DFT results

r2SCAN with HSE06 band edges run on erbium monosilicide/silicon(110), with Y segregated at the interface (remark: this method failed its lab check; 4f levels left out) finished: electron barrier = 0.52 eV, hole barrier = 0.60 eV
r2SCAN+rVV10 run on Cmcm ScGe2(010) on Cmc21 SrBi2Ta2O9(100) (remark: this method failed a lab check: work of separation) finished: work of separation = 2.43 J/m²